Calculations on CoSi (Immm, No. 71) (+3.38% shear strain between [010] and [001]) with DFT-HSE06 yield a D(E) averaged from about 0.2 eV below to about 0.2 eV above EF of 0.203 states/eV per atom, a mean carrier speed at the Fermi energy of 5.076 10⁵ m/s, a strain-induced change in total energy of 5.690 meV atom⁻¹ and a shearing stress (τ) of 4.830 GPa.